DFT results

pristine Cu(111) against a methylated amorphous SiO2 model of SiOCH bearing 2.8 Si-CH3 and 1.4 OH groups per nm², initial uptake of bis(ethylcyclopentadienyl)ruthenium after the inhibitor bis(dimethylamino)dimethylsilane (100 Pa; a full layer wherever it stays), precursor at 10 Pa / transition-state theory on rev-vdW-DF2//r2SCAN+rVV10 (no better than guessing on published processes) (remark: this method missed its lab check on sticking probabilities; first steps on ideal surfaces, not a film's selectivity; one patch of a glass that a learned potential made; the limits are for a further step that takes 1 s or no time; the slab may have a lower form; this approach missed its lab check on selectivity; uptake on Cu(111) may be too high; uptake on SiOCH may be too high) / log10 uptake-rate ratio, Cu(111) over SiOCH, at 150 °C (lower bound): 21.1 / log10 uptake-rate ratio, Cu(111) over SiOCH, at 250 °C (lower bound): 16.1 / log10 uptake-rate ratio, Cu(111) over SiOCH, at 350 °C (lower bound): 13.0 / log10(uptake rate on Cu(111) / uptake rate on SiOCH) at 150 °C, upper limit: 23.3 / log10(uptake rate on Cu(111) / uptake rate on SiOCH) at 250 °C, upper limit: 17.9 / log10(uptake rate on Cu(111) / uptake rate on SiOCH) at 350 °C, upper limit: 14.4